Compound; Symmetry; Case; Method; Volume [Å³ per atom]
orthorhombic Al2In2PAs3; Cmm2, No. 35; (001)-plane biaxial strain: -1.5%; DFT-PBEsol; 24.3
monoclinic Ti2WGe2Si4; C2/m, No. 12; -; PET-MAD-S 1.6 (machine-learned potential); 14.4
cubic Pb6SiS8; F-43m, No. 216; -; DFT-PBEsol; 32.8
monoclinic GaAl2In3N5As; Cm, No. 8; -0.5% [010] uniaxial strain; MACE-MPA-0 (machine-learned potential); 14.9
Sr3Ta2TiO9; P-3m1; -1.6% uniaxial strain along [11-20]; DFT-PBEsol; 12.5
orthorhombic CuPtRhTi; Pmmm, No. 47; P = 6 GPa; DFT (r2SCAN); 13.5
orthorhombic Pt5Mo3; Cmmm, No. 65; -; DFT-PBEsol; 15.0
monoclinic C6HCl2N3O6; C2, No. 5; -; r2SCAN+D3(BJ); 13.4